Relaxed structures from a DFT study of Cr at the coincidence interface of Cu(111) with Ta-terminated WC-type TaN(0001)

They can include metastable forms and reference structures, such as a clean host or a free molecule. Learned potentials proposed many of the starting structures, and made any amorphous part.

A periodic cell (CrCu83N27Ta36, net moment 3.2 μB), relaxed in r2SCAN with the first 30 atoms held:
147
Lattice="7.5849 4.3791 0 -7.5849 4.3791 0 0 0 25.7241" pbc="T T T"
N 2.486 1.462 21.23
N -0.05 2.927 21.23
N 5.007 2.927 21.23
N -2.579 4.377 21.23
N 2.478 4.377 21.23
N 7.535 4.377 21.23
N -0.042 5.841 21.23
N 5.015 5.841 21.23
N 2.478 7.306 21.23
Ta -0.865 1.463 22.699
Ta -3.431 2.9 22.699
Ta 1.626 2.899 22.699
Ta -5.96 4.403 22.699
Ta -0.904 4.404 22.699
Ta 4.153 4.404 22.699
Ta -3.393 5.842 22.699
Ta 1.664 5.842 22.699
Ta -0.902 7.279 22.699
Cu -1.906 1.466 25.014
Cu 0.795 1.462 24.975
Cu -5.442 3.501 25.014
Cu -0.385 3.5 25.014
Cu 4.672 3.501 25.014
Cu -2.908 3.8 25.014
Cu 2.149 3.8 25.014
Cu -4.434 5.844 25.014
Cu -1.733 5.841 24.975
Cu 0.622 5.845 25.014
Cu 3.324 5.841 24.975
Cu -0.38 8.179 25.014
Cu -0.485 0.771 1.363
Cu -4.222 2.916 1.363
Cu -1.734 2.922 1.356
Cu 0.835 2.916 1.363
Cu 3.322 2.922 1.355
Cu -5.552 5.079 1.364
Cu -3.013 5.149 1.364
Cu -0.495 5.08 1.363
Cu 2.044 5.149 1.362
Cu 4.562 5.08 1.364
Cu -1.694 7.294 1.363
Cu 0.794 7.301 1.357
Cu -2.995 2.185 3.426
Cu -0.467 2.2 3.424
Cu 2.062 2.185 3.423
Cu -6.802 4.38 3.428
Cu -4.265 4.381 3.423
Cu -1.745 4.38 3.425
Cu 0.792 4.384 3.421
Cu 3.312 4.38 3.424
Cu 5.85 4.382 3.421
Cu -2.997 6.579 3.424
Cu -0.467 6.564 3.428
Cu 2.061 6.578 3.424
Cu -1.729 1.465 5.482
Cu 0.794 1.463 5.484
Cu -3.003 3.65 5.489
Cu -5.532 3.651 5.486
Cu -0.473 3.656 5.484
Cu 2.055 3.651 5.483
Cu 4.584 3.656 5.483
Cu -4.263 5.842 5.484
Cu -1.74 5.842 5.483
Cu 0.796 5.843 5.488
Cu 3.321 5.841 5.485
Cu -0.474 8.028 5.492
Cu -0.462 0.726 7.548
Cu -4.274 2.918 7.55
Cu 0.784 2.925 7.541
Cu 3.322 2.924 7.543
Cu -5.525 5.112 7.541
Cu -0.475 5.125 7.54
Cu 2.061 5.105 7.548
Cu 4.599 5.124 7.537
Cu -1.732 2.926 7.551
Cu -3.003 5.106 7.551
Cu -1.75 7.303 7.551
Cu 0.791 7.299 7.563
Cu -3.017 2.225 9.606
Cu -0.479 2.157 9.612
Cu 2.033 2.216 9.592
Cu -6.749 4.386 9.621
Cu -4.272 4.369 9.616
Cu -1.711 4.394 9.606
Cu 0.769 4.386 9.6
Cu 3.378 4.39 9.592
Cu 5.861 4.388 9.61
Cu -3.03 6.536 9.623
Cu 2.039 6.519 9.625
Cu -0.51 6.61 9.617
Cu -1.891 1.456 11.687
Cu 0.792 1.479 11.743
Cu -5.458 3.497 11.697
Cu -0.44 3.512 11.678
Cu 4.707 3.519 11.688
Cu -2.93 3.791 11.69
Cr 2.129 3.803 11.719
Cu -4.427 5.794 11.69
Cu -1.751 5.837 11.737
Cu 0.598 5.869 11.698
Cu 3.352 5.876 11.731
Cu -0.384 8.192 11.701
Ta -0.87 1.456 14.014
Ta -3.43 2.904 14.015
Ta -5.961 4.398 14.016
Ta -0.894 4.406 14.011
Ta 4.149 4.398 14.019
Ta -3.393 5.848 14.012
Ta 1.665 5.833 14.016
Ta -0.9 7.283 14.018
Ta 1.622 2.891 14.055
N 2.49 1.456 15.496
N -0.056 2.926 15.495
N 5.007 2.928 15.487
N -2.576 4.381 15.48
N 2.479 4.377 15.492
N 7.535 4.377 15.485
N -0.04 5.842 15.486
N 5.014 5.841 15.485
N 2.479 7.306 15.485
Ta -0.891 1.462 16.911
Ta -3.417 2.923 16.909
Ta 1.638 2.921 16.92
Ta -5.945 4.38 16.911
Ta -0.89 4.382 16.91
Ta 4.168 4.381 16.913
Ta -3.417 5.841 16.911
Ta 1.639 5.842 16.912
Ta -0.889 7.301 16.91
N 2.482 1.461 18.361
N -0.049 2.922 18.36
N 5.01 2.922 18.359
N -2.575 4.381 18.358
N 2.481 4.382 18.361
N 7.537 4.381 18.359
N -0.047 5.841 18.359
N 5.01 5.842 18.358
N 2.481 7.302 18.358
Ta -0.89 1.462 19.806
Ta -3.418 2.922 19.805
Ta 1.639 2.922 19.808
Ta -5.946 4.381 19.806
Ta -0.89 4.381 19.806
Ta 4.167 4.381 19.807
Ta -3.418 5.841 19.806
Ta 1.638 5.841 19.806
Ta -0.89 7.301 19.806

A periodic cell (CrCu83N27Ta36, net moment 3.5 μB), relaxed in r2SCAN with the first 30 atoms held:
147
Lattice="7.5849 4.3791 0 -7.5849 4.3791 0 0 0 25.7241" pbc="T T T"
N 2.486 1.462 21.23
N -0.05 2.927 21.23
N 5.007 2.927 21.23
N -2.579 4.377 21.23
N 2.478 4.377 21.23
N 7.535 4.377 21.23
N -0.042 5.841 21.23
N 5.015 5.841 21.23
N 2.478 7.306 21.23
Ta -0.865 1.463 22.699
Ta -3.431 2.9 22.699
Ta 1.626 2.899 22.699
Ta -5.96 4.403 22.699
Ta -0.904 4.404 22.699
Ta 4.153 4.404 22.699
Ta -3.393 5.842 22.699
Ta 1.664 5.842 22.699
Ta -0.902 7.279 22.699
Cu -1.906 1.466 25.014
Cu 0.795 1.462 24.975
Cu -5.442 3.501 25.014
Cu -0.385 3.5 25.014
Cu 4.672 3.501 25.014
Cu -2.908 3.8 25.014
Cu 2.149 3.8 25.014
Cu -4.434 5.844 25.014
Cu -1.733 5.841 24.975
Cu 0.622 5.845 25.014
Cu 3.324 5.841 24.975
Cu -0.38 8.179 25.014
Cu -0.481 0.77 1.361
Cu -4.219 2.915 1.361
Cu -1.731 2.922 1.355
Cu 0.838 2.915 1.361
Cu 3.327 2.922 1.355
Cu -5.548 5.08 1.362
Cu -3.01 5.15 1.362
Cu -0.491 5.079 1.363
Cu 2.047 5.149 1.362
Cu 4.565 5.079 1.363
Cu -1.689 7.294 1.362
Cu 0.798 7.3 1.355
Cu -2.989 2.184 3.424
Cu -0.462 2.199 3.421
Cu 2.069 2.185 3.421
Cu -6.794 4.378 3.422
Cu -4.258 4.382 3.418
Cu -1.739 4.38 3.425
Cu 0.799 4.38 3.418
Cu 3.32 4.38 3.425
Cu 5.857 4.382 3.418
Cu -2.988 6.578 3.424
Cu -0.46 6.562 3.424
Cu 2.068 6.576 3.424
Cu -1.724 1.462 5.481
Cu 0.803 1.46 5.476
Cu 2.066 3.649 5.483
Cu -5.519 3.652 5.481
Cu -2.996 3.65 5.483
Cu -0.465 3.653 5.481
Cu 4.598 3.656 5.482
Cu -4.25 5.843 5.48
Cu -1.725 5.84 5.487
Cu 0.807 5.836 5.481
Cu 3.331 5.84 5.487
Cu -0.462 8.026 5.482
Cu -0.455 0.724 7.534
Cu -1.734 2.926 7.54
Cu 0.798 2.922 7.534
Cu 3.343 2.929 7.539
Cu -5.51 5.117 7.533
Cu -2.988 5.107 7.547
Cu -0.454 5.112 7.546
Cu -1.725 7.303 7.547
Cu 0.807 7.289 7.539
Cu -4.263 2.921 7.552
Cu 2.076 5.1 7.553
Cu 4.606 5.121 7.552
Cu -3.016 2.228 9.618
Cu -0.482 2.166 9.581
Cu 2.062 2.224 9.578
Cu -6.744 4.371 9.578
Cu -4.258 4.385 9.618
Cu -1.695 4.39 9.606
Cu 0.808 4.368 9.619
Cu 3.382 4.388 9.618
Cu 5.874 4.385 9.619
Cu -2.989 6.544 9.605
Cu 2.055 6.526 9.619
Cu -0.479 6.588 9.605
Cu -1.887 1.461 11.689
Cr 0.811 1.46 11.733
Cu -5.426 3.507 11.695
Cu 4.697 3.52 11.695
Cu -0.41 3.551 11.673
Cu -2.912 3.795 11.694
Cu 2.16 3.793 11.695
Cu -1.72 5.841 11.74
Cu 0.647 5.824 11.688
Cu 3.336 5.841 11.74
Cu -4.353 5.853 11.663
Cu -0.386 8.113 11.671
Ta -0.87 1.46 14.026
Ta -3.433 2.898 14.018
Ta 1.625 2.906 14.027
Ta -5.956 4.398 14.027
Ta -0.904 4.404 14.017
Ta 4.151 4.405 14.019
Ta -3.393 5.84 14.015
Ta 1.665 5.841 14.017
Ta -0.905 7.279 14.016
N 2.486 1.462 15.489
N -0.052 2.928 15.49
N 5.006 2.925 15.486
N -2.579 4.378 15.486
N 2.479 4.38 15.49
N 7.533 4.376 15.49
N -0.045 5.841 15.486
N 5.01 5.841 15.489
N 2.479 7.302 15.49
Ta -0.892 1.462 16.914
Ta -3.419 2.922 16.913
Ta 1.638 2.922 16.915
Ta -5.947 4.381 16.915
Ta -0.891 4.382 16.912
Ta 4.166 4.381 16.912
Ta -3.419 5.841 16.912
Ta 1.637 5.841 16.912
Ta -0.891 7.301 16.912
N 2.481 1.462 18.359
N -0.048 2.922 18.36
N 5.008 2.922 18.359
N -2.576 4.381 18.359
N 2.48 4.381 18.359
N 7.537 4.381 18.359
N -0.048 5.841 18.359
N 5.009 5.841 18.359
N 2.48 7.301 18.359
Ta -0.891 1.462 19.807
Ta -3.418 2.922 19.807
Ta 1.638 2.922 19.807
Ta -5.947 4.381 19.807
Ta -0.89 4.381 19.807
Ta 4.167 4.381 19.807
Ta -3.419 5.841 19.806
Ta 1.638 5.841 19.807
Ta -0.89 7.301 19.806

A periodic cell (CrCu83N27Ta36, net moment 3.6 μB), relaxed in r2SCAN with the first 30 atoms held:
147
Lattice="7.5849 4.3791 0 -7.5849 4.3791 0 0 0 25.7241" pbc="T T T"
N 2.486 1.462 21.23
N -0.05 2.927 21.23
N 5.007 2.927 21.23
N -2.579 4.377 21.23
N 2.478 4.377 21.23
N 7.535 4.377 21.23
N -0.042 5.841 21.23
N 5.015 5.841 21.23
N 2.478 7.306 21.23
Ta -0.865 1.463 22.699
Ta -3.431 2.9 22.699
Ta 1.626 2.899 22.699
Ta -5.96 4.403 22.699
Ta -0.904 4.404 22.699
Ta 4.153 4.404 22.699
Ta -3.393 5.842 22.699
Ta 1.664 5.842 22.699
Ta -0.902 7.279 22.699
Cu -1.906 1.466 25.014
Cu 0.795 1.462 24.975
Cu -5.442 3.501 25.014
Cu -0.385 3.5 25.014
Cu 4.672 3.501 25.014
Cu -2.908 3.8 25.014
Cu 2.149 3.8 25.014
Cu -4.434 5.844 25.014
Cu -1.733 5.841 24.975
Cu 0.622 5.845 25.014
Cu 3.324 5.841 24.975
Cu -0.38 8.179 25.014
Cu -0.483 0.771 1.364
Cu -4.22 2.915 1.361
Cu -1.733 2.923 1.355
Cu 0.837 2.917 1.363
Cu 3.325 2.921 1.355
Cu -5.55 5.081 1.363
Cu -0.492 5.08 1.365
Cu 2.045 5.15 1.363
Cu 4.564 5.08 1.365
Cu -3.01 5.15 1.362
Cu -1.692 7.295 1.364
Cu 0.798 7.302 1.355
Cu -2.992 2.184 3.425
Cu -0.467 2.202 3.423
Cu 2.064 2.185 3.424
Cu -6.797 4.381 3.425
Cu -4.26 4.382 3.416
Cu -1.74 4.381 3.425
Cu 0.796 4.382 3.426
Cu 3.316 4.375 3.423
Cu 5.853 4.382 3.425
Cu -2.991 6.578 3.424
Cu -0.459 6.567 3.423
Cu 2.065 6.578 3.424
Cu -1.731 1.466 5.489
Cu 0.79 1.468 5.477
Cu 2.06 3.646 5.492
Cu 4.59 3.65 5.49
Cu -5.523 3.654 5.48
Cu -2.995 3.651 5.48
Cu -0.47 3.658 5.492
Cu -4.255 5.842 5.479
Cu -1.719 5.847 5.477
Cu 0.806 5.844 5.49
Cu 3.327 5.831 5.477
Cu -0.463 8.032 5.49
Cu -0.469 0.734 7.549
Cu -4.263 2.904 7.525
Cu -5.534 5.128 7.524
Cu -2.972 5.117 7.525
Cu 4.595 5.109 7.548
Cu -1.726 7.307 7.549
Cu -1.737 2.929 7.56
Cu 0.784 2.927 7.553
Cu 3.328 2.912 7.56
Cu -0.452 5.125 7.553
Cu 2.069 5.096 7.553
Cu 0.81 7.307 7.561
Cu -2.999 2.189 9.615
Cu -0.478 2.16 9.622
Cu 2.026 2.244 9.627
Cu -6.785 4.389 9.615
Cr -4.257 4.382 9.632
Cu -1.665 4.388 9.627
Cu 0.8 4.382 9.63
Cu 3.364 4.386 9.621
Cu 5.856 4.382 9.624
Cu 2.038 6.513 9.628
Cu -2.986 6.568 9.616
Cu -0.486 6.6 9.621
Cu 0.8 1.442 11.736
Cu -1.886 1.454 11.697
Cu -5.455 3.482 11.732
Cu -0.356 3.494 11.711
Cu 4.678 3.522 11.699
Cu -2.875 3.794 11.732
Cu 2.149 3.825 11.71
Cu 0.607 5.827 11.709
Cu -4.439 5.873 11.731
Cu -1.748 5.852 11.736
Cu 3.345 5.855 11.736
Cu -0.391 8.17 11.699
Ta -0.864 1.465 14.015
Ta -3.436 2.897 14.024
Ta 1.624 2.9 14.02
Ta -5.96 4.409 14.024
Ta -0.903 4.404 14.02
Ta 4.15 4.403 14.016
Ta -3.389 5.839 14.024
Ta 1.663 5.84 14.02
Ta -0.901 7.277 14.015
N 2.487 1.464 15.49
N -0.051 2.927 15.488
N 5.006 2.926 15.487
N -2.578 4.375 15.49
N 2.478 4.376 15.488
N 7.535 4.378 15.487
N -0.042 5.842 15.488
N 5.013 5.841 15.487
N 2.476 7.306 15.49
Ta -0.891 1.462 16.911
Ta -3.419 2.922 16.913
Ta 1.638 2.922 16.912
Ta -5.947 4.381 16.913
Ta -0.89 4.381 16.912
Ta 4.167 4.381 16.911
Ta -3.419 5.841 16.913
Ta 1.637 5.841 16.912
Ta -0.89 7.302 16.911
N 2.481 1.462 18.36
N -0.048 2.922 18.359
N 5.009 2.922 18.359
N -2.576 4.381 18.36
N 2.481 4.381 18.359
N 7.537 4.381 18.359
N -0.047 5.841 18.359
N 5.01 5.841 18.359
N 2.48 7.301 18.36
Ta -0.891 1.462 19.806
Ta -3.418 2.922 19.807
Ta 1.638 2.922 19.806
Ta -5.947 4.381 19.807
Ta -0.89 4.381 19.806
Ta 4.167 4.381 19.806
Ta -3.419 5.841 19.807
Ta 1.638 5.841 19.806
Ta -0.89 7.301 19.806

A periodic cell (CrCu83N27Ta36, net moment 3.9 μB), relaxed in r2SCAN with the first 30 atoms held:
147
Lattice="7.5849 4.3791 0 -7.5849 4.3791 0 0 0 25.7241" pbc="T T T"
N 2.486 1.462 21.23
N -0.05 2.927 21.23
N 5.007 2.927 21.23
N -2.579 4.377 21.23
N 2.478 4.377 21.23
N 7.535 4.377 21.23
N -0.042 5.841 21.23
N 5.015 5.841 21.23
N 2.478 7.306 21.23
Ta -0.865 1.463 22.699
Ta -3.431 2.9 22.699
Ta 1.626 2.899 22.699
Ta -5.96 4.403 22.699
Ta -0.904 4.404 22.699
Ta 4.153 4.404 22.699
Ta -3.393 5.842 22.699
Ta 1.664 5.842 22.699
Ta -0.902 7.279 22.699
Cu -1.906 1.466 25.014
Cu 0.795 1.462 24.975
Cu -5.442 3.501 25.014
Cu -0.385 3.5 25.014
Cu 4.672 3.501 25.014
Cu -2.908 3.8 25.014
Cu 2.149 3.8 25.014
Cu -4.434 5.844 25.014
Cu -1.733 5.841 24.975
Cu 0.622 5.845 25.014
Cu 3.324 5.841 24.975
Cu -0.38 8.179 25.014
Cu -0.488 0.769 1.361
Cu -4.226 2.913 1.363
Cu -1.739 2.919 1.356
Cu 0.83 2.914 1.362
Cu 3.319 2.92 1.355
Cu -5.556 5.076 1.362
Cu -3.019 5.148 1.361
Cu -0.5 5.077 1.363
Cu 2.039 5.146 1.361
Cu 4.558 5.078 1.364
Cu -1.697 7.292 1.363
Cu 0.79 7.298 1.357
Cu -3.003 2.18 3.429
Cu -0.476 2.195 3.423
Cu 2.054 2.18 3.42
Cu -6.808 4.374 3.424
Cu -4.273 4.376 3.42
Cu -1.757 4.377 3.423
Cu 0.783 4.377 3.419
Cu 3.306 4.375 3.424
Cu 5.846 4.379 3.418
Cu -3.004 6.574 3.423
Cu -0.475 6.559 3.428
Cu 2.053 6.569 3.423
Cu -1.739 1.457 5.488
Cu 0.782 1.454 5.479
Cu -5.54 3.637 5.478
Cu -3.017 3.643 5.49
Cu 2.044 3.643 5.479
Cu -0.493 3.653 5.475
Cu 4.583 3.653 5.476
Cu -4.272 5.834 5.477
Cu -1.751 5.837 5.488
Cu 0.785 5.83 5.488
Cu 3.311 5.83 5.49
Cu -0.479 8.023 5.49
Cu 0.751 2.925 7.522
Cu 3.326 2.922 7.525
Cu -5.537 5.092 7.525
Cu -0.491 5.113 7.546
Cu 4.584 5.113 7.549
Cu -1.75 7.296 7.549
Cu -0.473 0.719 7.556
Cu -4.288 2.904 7.553
Cu -1.758 2.917 7.552
Cu -3.02 5.097 7.555
Cu 2.046 5.083 7.556
Cu 0.781 7.281 7.554
Cu -0.538 2.139 9.62
Cu -3.039 2.209 9.622
Cr 2.016 2.217 9.627
Cu -6.786 4.347 9.617
Cu -4.274 4.346 9.631
Cu -1.716 4.373 9.617
Cu 0.751 4.405 9.625
Cu 3.356 4.402 9.621
Cu 5.825 4.366 9.625
Cu -3.003 6.516 9.618
Cu 2.026 6.521 9.622
Cu -0.514 6.587 9.621
Cu -1.931 1.432 11.714
Cu -5.482 3.492 11.697
Cu -0.39 3.484 11.696
Cu 4.617 3.477 11.693
Cu -2.925 3.776 11.693
Cu 2.116 3.824 11.719
Cu -1.765 5.827 11.745
Cu 0.587 5.833 11.717
Cu 3.306 5.85 11.743
Cu -0.437 8.157 11.685
Cu 0.753 1.425 11.764
Cu -4.462 5.782 11.753
Ta -0.868 1.464 14.026
Ta -3.431 2.901 14.018
Ta 1.628 2.894 14.015
Ta -5.954 4.406 14.023
Ta -0.899 4.405 14.015
Ta 4.157 4.407 14.017
Ta -3.386 5.843 14.035
Ta 1.664 5.841 14.021
Ta -0.901 7.279 14.015
N 2.49 1.462 15.492
N -0.048 2.928 15.487
N 5.009 2.929 15.49
N -2.576 4.378 15.491
N 2.479 4.377 15.486
N 7.536 4.378 15.488
N -0.04 5.842 15.486
N 5.015 5.843 15.489
N 2.48 7.307 15.489
Ta -0.889 1.463 16.913
Ta -3.417 2.923 16.913
Ta 1.64 2.923 16.912
Ta -5.945 4.381 16.913
Ta -0.888 4.381 16.911
Ta 4.168 4.382 16.912
Ta -3.417 5.842 16.916
Ta 1.639 5.842 16.912
Ta -0.888 7.302 16.912
N 2.482 1.463 18.36
N -0.046 2.923 18.359
N 5.01 2.923 18.36
N -2.575 4.381 18.36
N 2.482 4.381 18.359
N 7.538 4.381 18.36
N -0.046 5.842 18.359
N 5.01 5.842 18.36
N 2.482 7.302 18.359
Ta -0.89 1.462 19.807
Ta -3.418 2.922 19.807
Ta 1.639 2.922 19.807
Ta -5.946 4.381 19.807
Ta -0.889 4.381 19.806
Ta 4.167 4.381 19.807
Ta -3.418 5.841 19.807
Ta 1.638 5.841 19.806
Ta -0.889 7.301 19.806

A periodic cell (CrCu84N27Ta36, net moment 3.4 μB), relaxed in r2SCAN with the first 30 atoms held:
148
Lattice="7.5849 4.3791 0 -7.5849 4.3791 0 0 0 25.7241" pbc="T T T"
N 2.486 1.462 21.23
N -0.05 2.927 21.23
N 5.007 2.927 21.23
N -2.579 4.377 21.23
N 2.478 4.377 21.23
N 7.535 4.377 21.23
N -0.042 5.841 21.23
N 5.015 5.841 21.23
N 2.478 7.306 21.23
Ta -0.865 1.463 22.699
Ta -3.431 2.9 22.699
Ta 1.626 2.899 22.699
Ta -5.96 4.403 22.699
Ta -0.904 4.404 22.699
Ta 4.153 4.404 22.699
Ta -3.393 5.842 22.699
Ta 1.664 5.842 22.699
Ta -0.902 7.279 22.699
Cu -1.906 1.466 25.014
Cu 0.795 1.462 24.975
Cu -5.442 3.501 25.014
Cu -0.385 3.5 25.014
Cu 4.672 3.501 25.014
Cu -2.908 3.8 25.014
Cu 2.149 3.8 25.014
Cu -4.434 5.844 25.014
Cu -1.733 5.841 24.975
Cu 0.622 5.845 25.014
Cu 3.324 5.841 24.975
Cu -0.38 8.179 25.014
Cu -0.495 0.769 1.35
Cu -4.231 2.912 1.348
Cu -1.742 2.919 1.342
Cu 3.312 2.918 1.339
Cu -3.026 5.147 1.348
Cu -0.505 5.076 1.349
Cu 4.552 5.074 1.35
Cu 0.785 7.299 1.345
Cu 0.826 2.914 1.35
Cu -5.565 5.076 1.35
Cu 2.034 5.149 1.351
Cu -1.701 7.291 1.352
Cu -3.012 2.177 3.393
Cu -0.485 2.195 3.399
Cu 2.041 2.182 3.399
Cu -6.823 4.375 3.406
Cu -4.288 4.376 3.393
Cu -1.764 4.376 3.395
Cu 0.776 4.381 3.397
Cu 3.297 4.369 3.397
Cu 5.834 4.371 3.4
Cu -3.017 6.57 3.397
Cu -0.481 6.557 3.406
Cu 2.044 6.575 3.404
Cu -1.759 1.448 5.44
Cu 0.762 1.459 5.449
Cu -3.034 3.643 5.431
Cu -0.496 3.653 5.439
Cu -4.301 5.835 5.442
Cu -1.762 5.833 5.442
Cu 3.299 5.824 5.435
Cu -5.566 3.65 5.46
Cu 2.032 3.649 5.451
Cu 4.562 3.632 5.451
Cu 0.778 5.84 5.463
Cu -0.497 8.014 5.468
Cu -0.496 0.715 7.499
Cu -4.311 2.889 7.463
Cu -1.77 2.914 7.459
Cu 0.769 2.929 7.489
Cu 3.282 2.91 7.514
Cu -5.578 5.115 7.514
Cu -3.051 5.115 7.463
Cu -0.503 5.127 7.488
Cu 2.036 5.106 7.52
Cu 4.555 5.074 7.478
Cu -1.773 7.279 7.528
Cu 0.759 7.293 7.562
Cu -3.039 2.123 9.458
Cu -0.485 2.205 9.484
Cu -4.297 4.297 9.463
Cu -1.817 4.405 9.453
Cu 0.713 4.404 9.523
Cu 5.836 4.388 9.538
Cu 2.025 2.205 9.607
Cu 3.276 4.345 9.589
Cu -6.772 4.395 9.629
Cu 2.002 6.504 9.632
Cu -3.082 6.563 9.607
Cu -0.565 6.608 9.635
Cu -1.581 1.535 11.532
Cu -3.05 3.428 11.464
Cu -0.703 3.812 11.488
Cu 0.79 2.113 11.736
Cr -4.829 5.107 11.737
Cu 3.756 5.482 11.707
Cu -2.299 5.618 11.724
Cu 3.314 2.992 11.762
Cu 5.529 3.567 11.794
Cu 1.604 4.502 11.783
Cu -0.016 6.163 11.914
Cu 2.166 7.174 11.914
Cu 0.186 8.591 11.929
Ta -0.868 1.45 14.004
Ta -3.43 2.919 13.982
Ta 1.656 2.912 14.04
Ta -0.874 4.403 13.993
Ta 4.17 4.381 14.038
Ta -3.417 5.859 14.043
Ta -5.941 4.38 14.079
Ta 1.641 5.835 14.068
Ta -0.883 7.304 14.072
N 2.489 1.465 15.512
N -0.041 2.923 15.483
N 5.011 2.928 15.512
N -2.571 4.384 15.479
N 2.488 4.378 15.508
N 7.537 4.385 15.513
N -0.043 5.839 15.506
N 5.014 5.845 15.48
N 2.489 7.3 15.506
Ta -0.888 1.467 16.913
Ta -3.411 2.923 16.909
Ta 1.641 2.924 16.924
Ta -5.942 4.383 16.934
Ta -0.888 4.379 16.91
Ta 4.172 4.385 16.923
Ta -3.413 5.84 16.924
Ta 1.644 5.841 16.93
Ta -0.887 7.302 16.932
N 2.485 1.463 18.37
N -0.047 2.923 18.363
N 5.011 2.923 18.37
N -2.572 4.38 18.361
N 2.484 4.381 18.369
N 7.538 4.384 18.369
N -0.045 5.839 18.368
N 5.013 5.844 18.362
N 2.487 7.301 18.368
Ta -0.889 1.463 19.809
Ta -3.416 2.922 19.808
Ta 1.64 2.922 19.811
Ta -5.945 4.381 19.813
Ta -0.889 4.381 19.808
Ta 4.169 4.382 19.811
Ta -3.417 5.841 19.811
Ta 1.639 5.841 19.812
Ta -0.888 7.301 19.813

A periodic cell (CrCu84N27Ta36, net moment 3.4 μB), relaxed in r2SCAN with the first 30 atoms held:
148
Lattice="7.5849 4.3791 0 -7.5849 4.3791 0 0 0 25.7241" pbc="T T T"
N 2.486 1.462 21.23
N -0.05 2.927 21.23
N 5.007 2.927 21.23
N -2.579 4.377 21.23
N 2.478 4.377 21.23
N 7.535 4.377 21.23
N -0.042 5.841 21.23
N 5.015 5.841 21.23
N 2.478 7.306 21.23
Ta -0.865 1.463 22.699
Ta -3.431 2.9 22.699
Ta 1.626 2.899 22.699
Ta -5.96 4.403 22.699
Ta -0.904 4.404 22.699
Ta 4.153 4.404 22.699
Ta -3.393 5.842 22.699
Ta 1.664 5.842 22.699
Ta -0.902 7.279 22.699
Cu -1.906 1.466 25.014
Cu 0.795 1.462 24.975
Cu -5.442 3.501 25.014
Cu -0.385 3.5 25.014
Cu 4.672 3.501 25.014
Cu -2.908 3.8 25.014
Cu 2.149 3.8 25.014
Cu -4.434 5.844 25.014
Cu -1.733 5.841 24.975
Cu 0.622 5.845 25.014
Cu 3.324 5.841 24.975
Cu -0.38 8.179 25.014
Cu -0.474 0.778 1.347
Cu -4.21 2.919 1.347
Cu -1.723 2.927 1.343
Cu 0.847 2.921 1.348
Cu 3.335 2.926 1.34
Cu -5.542 5.083 1.35
Cu -3.003 5.155 1.349
Cu -1.678 7.3 1.348
Cu 0.806 7.304 1.344
Cu -0.483 5.082 1.351
Cu 4.574 5.082 1.352
Cu 2.055 5.155 1.351
Cu -2.976 2.193 3.399
Cu -0.448 2.21 3.395
Cu 2.083 2.196 3.396
Cu -6.782 4.388 3.398
Cu -4.246 4.39 3.393
Cu -1.724 4.389 3.401
Cu 0.815 4.391 3.398
Cu 3.337 4.387 3.401
Cu 5.873 4.389 3.395
Cu -2.97 6.589 3.394
Cu -0.443 6.569 3.403
Cu 2.083 6.586 3.402
Cu -1.707 1.475 5.439
Cu 0.822 1.479 5.434
Cu -5.504 3.666 5.449
Cu -2.978 3.665 5.446
Cu -0.44 3.668 5.446
Cu -4.226 5.862 5.431
Cu 2.093 3.669 5.452
Cu 4.623 3.662 5.452
Cu -1.702 5.853 5.45
Cu 0.831 5.851 5.457
Cu 3.352 5.852 5.45
Cu -0.442 8.034 5.453
Cu -0.43 0.746 7.469
Cu -4.245 2.934 7.498
Cu -1.701 2.94 7.475
Cu 0.848 2.949 7.489
Cu 3.367 2.944 7.51
Cu -2.968 5.139 7.489
Cu -0.43 5.14 7.502
Cu 2.105 5.132 7.529
Cu 4.623 5.111 7.492
Cu -5.469 5.152 7.46
Cu -1.694 7.308 7.524
Cu 0.831 7.302 7.517
Cu -2.97 2.172 9.483
Cu -0.388 2.216 9.481
Cu -6.657 4.435 9.453
Cu -4.208 4.376 9.528
Cu -1.721 4.425 9.49
Cu 0.799 4.417 9.545
Cu 5.933 4.419 9.544
Cu 2.128 2.219 9.589
Cu 3.355 4.371 9.597
Cu 2.072 6.55 9.643
Cu -2.972 6.613 9.597
Cu -0.456 6.647 9.635
Cu -1.509 1.57 11.513
Cu -2.989 3.457 11.528
Cu -0.605 3.777 11.527
Cu 0.91 2.08 11.71
Cu 3.856 5.47 11.704
Cu -2.269 5.626 11.711
Cu 3.324 2.886 11.753
Cu 5.502 3.584 11.81
Cu 1.712 4.506 11.79
Cu -4.787 5.034 11.785
Cr 0.229 8.527 11.752
Cu 0.014 6.084 11.927
Cu 2.26 7.131 11.951
Ta -0.878 1.443 13.994
Ta -3.435 2.909 14.006
Ta 1.637 2.916 14.035
Ta -0.902 4.393 14.009
Ta 4.147 4.374 14.036
Ta -3.418 5.844 14.036
Ta -5.952 4.379 14.065
Ta 1.625 5.837 14.072
Ta -0.889 7.3 14.069
N 2.48 1.465 15.507
N -0.053 2.918 15.485
N 5 2.92 15.507
N -2.582 4.379 15.487
N 2.475 4.376 15.508
N 7.531 4.38 15.508
N -0.055 5.836 15.511
N 5.005 5.837 15.484
N 2.479 7.299 15.508
Ta -0.896 1.462 16.913
Ta -3.42 2.919 16.913
Ta 1.633 2.92 16.922
Ta -5.95 4.381 16.931
Ta -0.896 4.376 16.915
Ta 4.164 4.38 16.922
Ta -3.422 5.838 16.922
Ta 1.635 5.839 16.932
Ta -0.895 7.299 16.932
N 2.479 1.462 18.369
N -0.052 2.92 18.363
N 5.005 2.92 18.369
N -2.578 4.378 18.364
N 2.479 4.379 18.369
N 7.533 4.382 18.368
N -0.051 5.837 18.369
N 5.008 5.841 18.363
N 2.481 7.3 18.369
Ta -0.892 1.462 19.809
Ta -3.419 2.921 19.809
Ta 1.637 2.921 19.811
Ta -5.948 4.38 19.812
Ta -0.892 4.38 19.809
Ta 4.166 4.38 19.811
Ta -3.42 5.84 19.811
Ta 1.637 5.84 19.813
Ta -0.891 7.3 19.813
